DFT results

Cs₂MgCl₄ (space group I4/mmm)
functional: r2SCAN+rVV10
theoretical electronic band gap: 5.66 eV

Sc₂ZrN₃ (space group I4/mmm)
functional: r2SCAN
theoretical electronic band gap: 0.00 eV